When the (100) surface of Ca3Ag2 (P4/mbm) (slab thickness = 4.0 Å) is calculated with HSE12s+SOC (remark: doubtful: it includes the strain energy of another functional's geometry), the E_surf is 0.66 J/m^2.

When the (100) surface of Sr2MnTeO6 (I4/m) (11.2 Å film) is calculated with r²SCAN+rVV10 (remark: not the ground state), the ionisation energy is 5.32 eV.